crystal  space group  theory  result
titanium(II) sulfide  P-6m2  DFT-PBEsol  c13 101.1 GPa; c33 353.5 GPa; c44 160.4 GPa; ν_H 0.211; longitudinal sound speed in the polycrystalline material 8.127 km s⁻¹; polycrystalline transverse sound velocity 4.920 km s⁻¹
RuCoSi2  P4/mmm  DFT-PBEsol  c13 165.4 GPa; c33 441.5 GPa; c44 76.99 GPa; polarization-averaged intraband plasma energy 4.511 eV; Drude ħω_p (ab-plane component) 4.935 eV; Drude ħω_p (c-axis component) 3.515 eV
Ru3Rh  P-6m2  DFT-PBEsol  c13 186.4 GPa; c33 657.2 GPa; c44 159.4 GPa; polarization-averaged intraband plasma energy 7.505 eV; Drude ħω_p (ab-plane component) 8.020 eV; Drude ħω_p (c-axis component) 6.351 eV
Co2RhTa  P4/mmm  DFT-PBEsol  c13 197.8 GPa; c33 415.4 GPa; c44 195.0 GPa; ν_H 0.268; longitudinal sound speed in the polycrystalline material 6.010 km s⁻¹; polycrystalline transverse sound velocity 3.381 km s⁻¹